Task: estimate the HSEsol result for Y2LaInO (space group P4/mmm) (on the lattice of Y2ScInO).
Answer: calculated bandgap 0.00 eV